{"compound": "Mg-doped wurtzite ZnO with Mg on 4.17% of cation sites", "system": "zero pressure, one Zn46Mg2O48 SQS, single-domain state", "method": "r²SCAN", "remark": "not checked against measurements", "stiffness matrix element C11 [GPa]": 209, "stiffness matrix element C12 [GPa]": 127, "stiffness matrix element C13 [GPa]": 112, "stiffness matrix element C33 [GPa]": 218, "stiffness matrix element C44 [GPa]": 39}
{"compound": "wurtzite GaN with Y on 8.33% of the cation sites", "system": "(0001) film at -1% biaxial strain, one quasi-random Ga44Y4N48 cell, single domain", "method": "GGA-PBEsol", "remark": "not checked against measurements", "stiffness matrix element C11 [GPa]": 317, "stiffness matrix element C12 [GPa]": 140, "stiffness matrix element C13 [GPa]": 109, "stiffness matrix element C33 [GPa]": 331, "stiffness matrix element C44 [GPa]": 78}
{"compound": "polar Pca2₁ phase of HfO2 with 3.12 cat.% Ca and compensating vacancies on 1.56% of O sites", "system": "one Hf31CaO63 quasi-random supercell as a single-domain (111) film, equibiaxial strain of -1%, Voigt axes set with 1 on the long axis and 3 on the polarization vector counted from the fluorite structure", "method": "LDA", "remark": "not checked against measurements", "stiffness matrix element C11 [GPa]": 433, "stiffness matrix element C22 [GPa]": 408, "stiffness matrix element C33 [GPa]": 396, "stiffness matrix element C23 [GPa]": 142, "stiffness matrix element C13 [GPa]": 146, "stiffness matrix element C12 [GPa]": 181}
{"compound": "Y-doped polar orthorhombic (Pca2_1) HfO2 with Y on 6.25% of cation sites, compensating vacancies on 1.56% and uncompensated vacancies on 1.56% of the O sites", "system": "at zero stress, single quasirandom Hf30Y2O62 supercell without domain walls, tensor axes: 1 long axis, 3 along P (P = 0 in fluorite)", "method": "GGA-PBEsol", "remark": "not checked against measurements", "stiffness matrix element C11 [GPa]": 366, "stiffness matrix element C22 [GPa]": 372, "stiffness matrix element C33 [GPa]": 366, "stiffness matrix element C23 [GPa]": 126, "stiffness matrix element C13 [GPa]": 117, "stiffness matrix element C12 [GPa]": 148}
{"compound": "polar orthorhombic (Pca21) ZrO2 with Ce on 6.25% of the cation sites", "system": "(001) film at -3% biaxial strain, one quasi-random Zr30Ce2O64 cell, single domain, axis 1 the long one and 3 along the polarization as counted from fluorite", "method": "r²SCAN", "remark": "not checked against measurements", "stiffness matrix element C11 [GPa]": 445, "stiffness matrix element C22 [GPa]": 386, "stiffness matrix element C33 [GPa]": 417, "stiffness matrix element C23 [GPa]": 160, "stiffness matrix element C13 [GPa]": 145, "stiffness matrix element C12 [GPa]": 209}
{"compound": "o-ZrO2 (Pca2₁, polar)", "system": "(111) film, -2% biaxial strain, single domain, axis 1 = long axis, axis 3 ∥ P (fluorite reference)", "method": "r²SCAN", "remark": "not checked against measurements", "stiffness matrix element C11 [GPa]": 411, "stiffness matrix element C22 [GPa]": 401, "stiffness matrix element C33 [GPa]": 382, "stiffness matrix element C23 [GPa]": 134, "stiffness matrix element C13 [GPa]": 127, "stiffness matrix element C12 [GPa]": 169}
{"compound": "wurtzite AlN alloyed with Mg and Hf at 8.33% and 8.33% of the cation sites, respectively", "system": "(0001) film, biaxial strain ε = +3%, one Al40Mg4Hf4N48 quasirandom cell, no domain walls", "method": "r²SCAN", "remark": "not checked against measurements", "stiffness matrix element C11 [GPa]": 312, "stiffness matrix element C12 [GPa]": 104, "stiffness matrix element C13 [GPa]": 111, "stiffness matrix element C33 [GPa]": 217, "stiffness matrix element C44 [GPa]": 124}
{"compound": "wurtzite AlN with Hf on 12.5% of the cation sites and compensating vacancies on 4.17% of the cation sites", "system": "stress-free, one quasi-random Al40Hf6N48 cell, single domain", "method": "GGA-PBEsol", "remark": "not checked against measurements", "stiffness matrix element C11 [GPa]": 316, "stiffness matrix element C12 [GPa]": 137, "stiffness matrix element C13 [GPa]": 112, "stiffness matrix element C33 [GPa]": 235, "stiffness matrix element C44 [GPa]": 99}
{"compound": "wurtzite Al0.75Sc0.25N with Zn on 18.8% of the cation sites and compensating vacancies on 6.25% of the N sites", "system": "zero pressure, one Al27Sc12Zn9N45 SQS, single-domain state", "method": "LDA", "remark": "not checked against measurements", "stiffness matrix element C11 [GPa]": 258, "stiffness matrix element C12 [GPa]": 134, "stiffness matrix element C13 [GPa]": 114, "stiffness matrix element C33 [GPa]": 170, "stiffness matrix element C44 [GPa]": 78}
{"compound": "wurtzite GaN with Be on 16.7% of the cation sites and Sn on 16.7% of the cation sites", "system": "stress-free, one quasi-random Ga32Be8Sn8N48 cell, single domain", "method": "HSE06", "remark": "not checked against measurements", "stiffness matrix element C11 [GPa]": 338, "stiffness matrix element C12 [GPa]": 122, "stiffness matrix element C13 [GPa]": 95, "stiffness matrix element C33 [GPa]": 357, "stiffness matrix element C44 [GPa]": 94}
{"compound": "wurtzite GaN alloyed with Ca and Ta at 4.17% and 2.08% of the cation sites, respectively", "system": "zero pressure, one Ga45Ca2TaN48 SQS, single-domain state", "method": "HSE06", "remark": "not checked against measurements", "stiffness matrix element C11 [GPa]": 338, "stiffness matrix element C12 [GPa]": 130, "stiffness matrix element C13 [GPa]": 102, "stiffness matrix element C33 [GPa]": 355, "stiffness matrix element C44 [GPa]": 92}
{"compound": "polar orthorhombic (Pca21) Hf0.5Zr0.5O2 with La on 6.25% of the cation sites and compensating vacancies on 1.56% of the O sites", "system": "(111) film at +2% biaxial strain, one quasi-random Hf15Zr15La2O63 cell, single domain, axis 1 the long one and 3 along the polarization as counted from fluorite", "method": "LDA", "remark": "not checked against measurements", "stiffness matrix element C11 [GPa]": 324, "stiffness matrix element C22 [GPa]": 356, "stiffness matrix element C33 [GPa]": 355, "stiffness matrix element C23 [GPa]": 118, "stiffness matrix element C13 [GPa]": 101, "stiffness matrix element C12 [GPa]": 122}
{"compound": "polar orthorhombic (Pca21) Hf0.5Zr0.5O2 with Ba on 3.12% of the cation sites and compensating vacancies on 1.56% of the O sites", "system": "(001) film at -1% biaxial strain, one quasi-random Zr16Hf15BaO63 cell, single domain, axis 1 the long one and 3 along the polarization as counted from fluorite", "method": "r2SCAN+rVV10", "remark": "not checked against measurements", "stiffness matrix element C11 [GPa]": 408, "stiffness matrix element C22 [GPa]": 368, "stiffness matrix element C33 [GPa]": 379, "stiffness matrix element C23 [GPa]": 127, "stiffness matrix element C13 [GPa]": 123, "stiffness matrix element C12 [GPa]": 164}
{"compound": "wurtzite AlN with Lu on 33.3% of the cation sites", "system": "(0001) film at -3% biaxial strain, one quasi-random Al32Lu16N48 cell, single domain", "method": "GGA-PBEsol", "remark": "not checked against measurements", "stiffness matrix element C11 [GPa]": 287, "stiffness matrix element C12 [GPa]": 151, "stiffness matrix element C13 [GPa]": 131, "stiffness matrix element C33 [GPa]": 274, "stiffness matrix element C44 [GPa]": 60}
{"compound": "La-doped wurtzite Al0.83Sc0.17N with La on 4.17% of cation sites", "system": "zero pressure, one Al38Sc8La2N48 SQS, single-domain state", "method": "GGA-PBEsol", "remark": "not checked against measurements", "stiffness matrix element C11 [GPa]": 299, "stiffness matrix element C12 [GPa]": 138, "stiffness matrix element C13 [GPa]": 119, "stiffness matrix element C33 [GPa]": 256, "stiffness matrix element C44 [GPa]": 87}
{"compound": "polar Pca2₁ phase of ZrO2 with 3.12 cat.% Mg and compensating vacancies on 1.56% of O sites", "system": "one Zr31MgO63 quasi-random supercell as a single-domain (111) film, equibiaxial strain of -1%, Voigt axes set with 1 on the long axis and 3 on the polarization vector counted from the fluorite structure", "method": "LDA", "remark": "not checked against measurements", "stiffness matrix element C11 [GPa]": 402, "stiffness matrix element C22 [GPa]": 388, "stiffness matrix element C33 [GPa]": 372, "stiffness matrix element C23 [GPa]": 135, "stiffness matrix element C13 [GPa]": 135, "stiffness matrix element C12 [GPa]": 171}
{"compound": "wurtzite GaN alloyed with Zn and Zr at 25% and 25% of the cation sites, respectively", "system": "zero pressure, one Ga24Zn12Zr12N48 SQS, single-domain state", "method": "r²SCAN", "remark": "not checked against measurements", "stiffness matrix element C11 [GPa]": 261, "stiffness matrix element C12 [GPa]": 132, "stiffness matrix element C13 [GPa]": 117, "stiffness matrix element C33 [GPa]": 204, "stiffness matrix element C44 [GPa]": 70}
{"compound": "wurtzite AlN alloyed with Mg and Ge at 16.7% and 16.7% of the cation sites, respectively", "system": "zero pressure, one Al32Mg8Ge8N48 SQS, single-domain state", "method": "r2SCAN+rVV10", "remark": "not checked against measurements", "stiffness matrix element C11 [GPa]": 360, "stiffness matrix element C12 [GPa]": 129, "stiffness matrix element C13 [GPa]": 100, "stiffness matrix element C33 [GPa]": 344, "stiffness matrix element C44 [GPa]": 106}
{"compound": "AlN (wurtzite), La content 25% of all cation sites, La in alternate (0001) layers only", "system": "fully relaxed Al36La12N48 supercell, single-domain", "method": "r2SCAN+rVV10", "remark": "not checked against measurements", "stiffness matrix element C11 [GPa]": 234, "stiffness matrix element C12 [GPa]": 112, "stiffness matrix element C13 [GPa]": 94, "stiffness matrix element C33 [GPa]": 275, "stiffness matrix element C44 [GPa]": 29}
{"compound": "polar Pca2₁ phase of HfO2 with 3.12 cat.% Mn and compensating vacancies on 1.56% of O sites", "system": "at zero stress, single quasirandom Hf31MnO63 supercell without domain walls, tensor axes: 1 long axis, 3 along P (P = 0 in fluorite)", "method": "HSE06", "remark": "not checked against measurements", "stiffness matrix element C11 [GPa]": 366, "stiffness matrix element C22 [GPa]": 405, "stiffness matrix element C33 [GPa]": 406, "stiffness matrix element C23 [GPa]": 130, "stiffness matrix element C13 [GPa]": 106, "stiffness matrix element C12 [GPa]": 139}
{"compound": "polar orthorhombic (Pca21) ZrO2 with Y on 12.5% of the cation sites and compensating vacancies on 3.12% of the O sites, with the dopants filling adjacent cation planes in turn, normal to the polar phase's a axis", "system": "stress-free, Zr28Y4O62 cell, single domain, axis 1 the long one and 3 along the polarization as counted from fluorite", "method": "r2SCAN+rVV10", "remark": "not checked against measurements; the polar phase is strongly distorted", "stiffness matrix element C11 [GPa]": 331, "stiffness matrix element C22 [GPa]": 398, "stiffness matrix element C33 [GPa]": 384, "stiffness matrix element C23 [GPa]": 127, "stiffness matrix element C13 [GPa]": 106, "stiffness matrix element C12 [GPa]": 125}
{"compound": "La-doped wurtzite AlN with La on 33.3% of cation sites", "system": "(0001) film, biaxial strain ε = -2%, one Al32La16N48 quasirandom cell, no domain walls", "method": "GGA-PBEsol", "remark": "not checked against measurements", "stiffness matrix element C11 [GPa]": 205, "stiffness matrix element C12 [GPa]": 121, "stiffness matrix element C13 [GPa]": 102, "stiffness matrix element C33 [GPa]": 239, "stiffness matrix element C44 [GPa]": 38}
{"compound": "B-doped wurtzite Al0.67Sc0.33N with B on 8.33% of cation sites", "system": "zero pressure, one Al28Sc16B4N48 SQS, single-domain state", "method": "GGA-PBEsol", "remark": "not checked against measurements", "stiffness matrix element C11 [GPa]": 286, "stiffness matrix element C12 [GPa]": 149, "stiffness matrix element C13 [GPa]": 122, "stiffness matrix element C33 [GPa]": 171, "stiffness matrix element C44 [GPa]": 93}
{"compound": "o-HfO2 (Pca2₁, polar)", "system": "(101) film, -2% biaxial strain, single domain, axis 1 = long axis, axis 3 ∥ P (fluorite reference)", "method": "r2SCAN+rVV10", "remark": "not checked against measurements", "stiffness matrix element C11 [GPa]": 454, "stiffness matrix element C22 [GPa]": 414, "stiffness matrix element C33 [GPa]": 412, "stiffness matrix element C23 [GPa]": 143, "stiffness matrix element C13 [GPa]": 138, "stiffness matrix element C12 [GPa]": 191}
{"compound": "orthorhombic Pca2_1 HfO2:Zr with Zr on 25% of cation sites and the dopants put into adjacent cation planes in turn, the planes normal to the polar phase's c axis", "system": "cell and ions relaxed to zero stress, Hf24Zr8O64 cell, single-domain state, 1 along the long axis, 3 along P measured from the fluorite phase", "method": "GGA-PBEsol", "remark": "not checked against measurements", "stiffness matrix element C11 [GPa]": 388, "stiffness matrix element C22 [GPa]": 395, "stiffness matrix element C33 [GPa]": 384, "stiffness matrix element C23 [GPa]": 130, "stiffness matrix element C13 [GPa]": 118, "stiffness matrix element C12 [GPa]": 153}
{"compound": "Lu-doped wurtzite GaN with Lu on 16.7% of cation sites", "system": "zero pressure, one Ga40Lu8N48 SQS, single-domain state", "method": "GGA-PBEsol", "remark": "not checked against measurements", "stiffness matrix element C11 [GPa]": 287, "stiffness matrix element C12 [GPa]": 128, "stiffness matrix element C13 [GPa]": 110, "stiffness matrix element C33 [GPa]": 280, "stiffness matrix element C44 [GPa]": 76}
{"compound": "polar orthorhombic (Pca21) Hf0.5Zr0.5O2 with Ce on 25% of the cation sites", "system": "at zero stress, single quasirandom Hf12Zr12Ce8O64 supercell without domain walls, tensor axes: 1 long axis, 3 along P (P = 0 in fluorite)", "method": "GGA-PBEsol", "remark": "not checked against measurements", "stiffness matrix element C11 [GPa]": 320, "stiffness matrix element C22 [GPa]": 378, "stiffness matrix element C33 [GPa]": 377, "stiffness matrix element C23 [GPa]": 146, "stiffness matrix element C13 [GPa]": 124, "stiffness matrix element C12 [GPa]": 140}
{"compound": "Sc-doped wurtzite AlN with Sc on 4.17% of cation sites", "system": "zero pressure, one Al46Sc2N48 SQS, single-domain state", "method": "LDA", "stiffness matrix element C11 [GPa]": 382, "stiffness matrix element C12 [GPa]": 145, "stiffness matrix element C13 [GPa]": 118, "stiffness matrix element C33 [GPa]": 344, "stiffness matrix element C44 [GPa]": 112}
{"compound": "HfO2 in the polar orthorhombic Pca2_1 structure with Gd replacing 6.25% and Ce replacing 3.12% of the cations, charge-balanced by vacancies on 1.56% of the O sites", "system": "at zero stress, single quasirandom Hf29Gd2CeO63 supercell without domain walls, tensor axes: 1 long axis, 3 along P (P = 0 in fluorite)", "method": "r²SCAN", "remark": "not checked against measurements", "stiffness matrix element C11 [GPa]": 355, "stiffness matrix element C22 [GPa]": 388, "stiffness matrix element C33 [GPa]": 387, "stiffness matrix element C23 [GPa]": 128, "stiffness matrix element C13 [GPa]": 112, "stiffness matrix element C12 [GPa]": 139}
{"compound": "wurtzite Al0.75Sc0.25N with O on 6.25% of the anion sites and compensating vacancies on 2.08% of the cation sites", "system": "(0001) film at 0% biaxial strain, one quasi-random Al35Sc12N45O3 cell, single domain", "method": "GGA-PBEsol", "remark": "not checked against measurements", "stiffness matrix element C11 [GPa]": 298, "stiffness matrix element C12 [GPa]": 141, "stiffness matrix element C13 [GPa]": 119, "stiffness matrix element C33 [GPa]": 227, "stiffness matrix element C44 [GPa]": 93}
{"compound": "polar Pca2₁ phase of Hf0.25Zr0.75O2 with 3.12 cat.% Ca and compensating vacancies on 1.56% of O sites", "system": "at zero stress, single quasirandom Zr24Hf7CaO63 supercell without domain walls, tensor axes: 1 long axis, 3 along P (P = 0 in fluorite)", "method": "HSE06", "remark": "not checked against measurements", "stiffness matrix element C11 [GPa]": 346, "stiffness matrix element C22 [GPa]": 392, "stiffness matrix element C33 [GPa]": 392, "stiffness matrix element C23 [GPa]": 129, "stiffness matrix element C13 [GPa]": 103, "stiffness matrix element C12 [GPa]": 135}
{"compound": "wurtzite AlN alloyed with Ga and Gd at 16.7% and 16.7% of the cation sites, respectively", "system": "zero pressure, one Al32Ga8Gd8N48 SQS, single-domain state", "method": "r²SCAN", "remark": "not checked against measurements", "stiffness matrix element C11 [GPa]": 301, "stiffness matrix element C12 [GPa]": 132, "stiffness matrix element C13 [GPa]": 110, "stiffness matrix element C33 [GPa]": 301, "stiffness matrix element C44 [GPa]": 87}